First-principles data

Calculations on H migration (inward) at RuAl(100) (Al termination) (θ_H = 1.4 atoms/nm², lowest surface minimum → lowest subsurface minimum ≤ 2.15 Å deep, tunneling excluded) with rev-vdW-DF2 + harmonic transition-state theory (remark: not checked against measurements) yield a log10 of the rate coefficient in 1/s at 200 °C of -1.1, a log10 of the rate coefficient in 1/s at 300 °C of 1.3 and a log10 of the rate coefficient in 1/s at 400 °C of 3.0.

Calculations on isolated Li atom on substrate-free 1T-HfSe2 single layer with a cross-layer Se vacancy pair on nearest-neighbour top and bottom sites (as adsorbed, periodic sheet model with 46 atoms) with HSE06+rVV10 on r2SCAN+rVV10 geometries yield an energy of the highest occupied state referenced to the atom-side vacuum level of -4.66 eV and a LUMO level, with the atom-side vacuum level as zero of -4.38 eV.

Calculations on an In atom (bonded to 6 O at 2.06 to 2.27 Å) in amorphous multicomponent oxide with In, Ga and Zn cations in a mole ratio of 1:1:4 (pristine structure from quench run 3) with LAK on r2SCAN geometries (remark: such values missed their lab check, which had only other elements; a learned potential made the glass) yield a ¹¹⁵In quadrupolar coupling constant C_Q of 205 MHz.

With CCSD(T)//ωB97X-D3(BJ), we obtain for the gas-phase dissociative ionization e⁻ + AuCl(CNMe) → Au(CNMe) + Cl⁺ + 2 e⁻ (CNMe: methyl isocyanide) (remark: not checked against measurements) a thermochemical threshold at 0 K of 17.63 eV.

Calculations on the third transition state in the aqueous cleavage of the Ge-O bond of Ge(OH)3-OSi(OH)3 (a cluster model of SiGe's oxide) by HF (3 further explicit waters, etchant at 1 mol/L, associative path; at this point: Ge-O breaks) with B3LYP-D4/C-PCM yield an interatomic distance r(Ge-O) for the bond to the departing group of 2.384 angstrom and an imaginary frequency (absolute value) of 68 cm^-1.

Calculations on the oxidative addition reaction CuCl + CH4 → CuH(CH3)Cl in the gas phase with ωB97M-V//ωB97X-D3(BJ) (remark: this method missed its lab check on activation energies) yield a TS enthalpy relative to isolated reactants (triplet surface, T = 298 K) of 357.5 kJ mol⁻¹.

With HSE06, we obtain for Ir_Mo defect in a free-standing 2H-MoS2 monolayer (remark: such sites, shapes and spins missed their lab check) a total spin magnetization for charge state +2 of 1 μB, a distance from Ir to the nearest S atom, charge state q = +2 of 2.34 angstrom, an atomic charge of Ir by Bader partitioning, total charge +2 of 0.33 e, a total spin magnetization for charge state +1 of 0.0 μB, a distance from Ir to the nearest S atom, charge state q = +1 of 2.32 angstrom and an atomic charge of Ir by Bader partitioning, total charge +1 of 0.34 e.

With harmonic transition-state theory on rev-vdW-DF2, we obtain for CH2C(N)CH2O* → CH2C(CH2)N* + O* on Cu(111) (remark: this method missed its lab check on barriers) a log10(k1/s⁻¹), forward step, T = 200 °C of 1.7, a log10(k1/s⁻¹), forward step, T = 300 °C of 3.7, a log10(k1/s⁻¹), forward step, T = 400 °C of 5.2 and a base-10 logarithm of the per-site reverse rate constant in s⁻¹ at 300 °C and unit coverages of 7.6.

Calculations on interstitial H (H_i) diffusion in hexagonal Ti2AlC (space group P63/mmc, No. 194) (at the highest-energy saddle point for 3D diffusion, H coordinated by 1 C) with r2SCAN (remark: rough, from a coarse k-mesh) yield a relaxation volume ΔV_rel of 0.8 Å³.

Calculations on 3C-SiC (F-43m) with As on 0.926% of the C sites (4.5×10²⁰ cm⁻³) (periodic array of neutral dopants, at the undoped r2SCAN lattice, no spin-orbit coupling) with LAK on r2SCAN geometries (remark: not checked against measurements) yield an EF − E_CBM of the pure host at equal electron concentration with a homogeneous compensating background charge of 0.296 eV.

Calculations on O in place of one Al atom 4.4 Å below the Al/Ir-terminated IrAl(110) surface (O relaxes off the site) with rev-vdW-DF2 (remark: a whole plane shifted sideways, so it may depend on the slab's size) yield a z(O) − z(top atoms of clean surface) of -3.27 angstrom, an off-centre displacement of the oxygen atom of 2.39 angstrom, a shortest O–Al distance of 1.87 angstrom, a shortest O–Ir distance of 2.01 angstrom, a partial charge on O from Bader analysis of -1.40 e and a greatest distance moved by a host atom of 0.67 angstrom.

With optB88-vdW//rev-vdW-DF2, we obtain for the reaction IrF6* + Si* → IrF5* + SiF* on Ir(211) (remark: this method puts whole depositions too far uphill) an energy of reaction with all species adsorbed separately of -2.75 eV.

With r2SCAN on HSE06 geometries, we obtain for a Ge interstitial in diamond cubic elemental silicon (charge +1, spin 1/2, about C3v symmetry, nucleus: Si with 4 Si at 2.35 to 2.36 Å, 4.51 Å from the atom with the most spin, mean of 3 alike) (remark: this charge is never the stable one; probably depends on the cell's size; the isotropic part lacks core polarization) an isotropic part of the ²⁹Si hyperfine tensor of -60.2 MHz and a silicon-29 dipolar hyperfine coupling constant (A∥ − A_iso)/2 of -1.25 MHz.

With r2SCAN+rVV10, we obtain for ferroelectric orthorhombic (Pca2_1) HfO2 with 6.25% uncompensated oxygen vacancies (per O site) (Hf32O60 supercell, zero stress) a unit-cell volume per cation site of 32.79 Å³ and an average polar distortion amplitude per anion, measured from the fluorite positions of 0.319 angstrom.

With PBEsol, we obtain for rock salt Al0.83Sc0.17N with Y on 4.17% of the cation sites (stress-free, one quasi-random Al38Sc8Y2N48 cell) (remark: the same calculation in r2SCAN+rVV10 missed its lab check) an E − Ewz of 153.8 meV per formula unit.

Calculations on single Ga atom on freestanding pristine monolayer 1H-MoTe2 with RPBE on r2SCAN+rVV10 geometries (remark: the same calculation in r2SCAN+rVV10 missed its lab check) yield an adsorption energy at the most stable site, relative to the isolated atom (positive = bound) of 0.76 eV and an ETS (through-sheet penetration, free atom = 0) of 1.51 eV.